SrZn3 (R-3m), (11-20) surface, 6.5 Å film by HSE06 => vacuum work function 3.49 eV
Ga2Zn2Pt2Sc (R-3m), (0001)-oriented surface, 6.9 Å film by HSE06 => vacuum work function 3.99 eV
Ba4TeI4 (C2/m), (010)-oriented surface, 9.7 Å film by BEEF-vdW => vacuum work function 2.63 eV
fergusonite cerium orthoniobate, (010)-oriented surface, 5.6 Å film by PBEsol => vacuum work function 3.81 eV